Computed values

formula	symmetry	functional	result
KCaIrH6	F-43m	r2SCAN	highest-frequency H NQR line 0.060 MHz
Cs2CdSnCl6	Fm-3m	r2SCAN+rVV10	highest-frequency Cl NQR line 10.6 MHz
Cs2PbMgI6	Fm-3m	r2SCAN+rVV10	highest-frequency I NQR line 154 MHz
Ba2HoTaO6	Fm-3m	r2SCAN	highest-frequency O NQR line 0.160 MHz
spinel CdRh₂O₄	-	r2SCAN	highest-frequency O NQR line 0.201 MHz
chalcopyrite BeSiAs₂	-	r2SCAN	highest-frequency As NQR line 70.2 MHz
Sr2ZnMoO6	Fm-3m	r2SCAN	highest-frequency O NQR line 0.352 MHz
Rb₂CaMgBr₆	Fm-3m	r2SCAN+rVV10	highest-frequency Br NQR line 45.9 MHz
Rb₂KRhH₆	Fm-3m	r2SCAN	highest-frequency H NQR line 0.059 MHz
double perovskite Ba₂ZnMoO₆	-	r2SCAN	highest-frequency O NQR line 0.553 MHz
silver thiophosphate	P-43n	r2SCAN	highest-frequency S NQR line 14.9 MHz
InSn2Sb	I-42d	r2SCAN+rVV10	highest-frequency Sb NQR line 4.85 MHz
Ti2FeCo	P4/mmm	r2SCAN	highest-frequency Co NQR line 1.22 MHz
Cs₂NaCrCl₆	Fm-3m	r2SCAN+U+rVV10	highest-frequency Cl NQR line 12.4 MHz
Li₃Mn₄PaO₁₂	Im-3	r2SCAN+U	highest-frequency O NQR line 1.55 MHz
Cs2LiAlBr6	Fm-3m	r2SCAN+rVV10	highest-frequency Br NQR line 102 MHz